Calculated properties

La₆N₄SeS (C2/m, No. 12) by MACE-MPA-0 (machine-learned potential) (remark: without LO-TO splitting) => highest optical phonon frequency at Γ 317 1/cm
β-Sn, -0.8% biaxial strain in the (100) plane by HSE06 (remark: without LO-TO splitting) => highest optical phonon frequency at Γ 129 1/cm [lab value: unstrained Sn (β-Sn, I41/amd): highest zone-centre phonon 132.5 cm⁻¹ (Γ5 mode, neutron scattering)]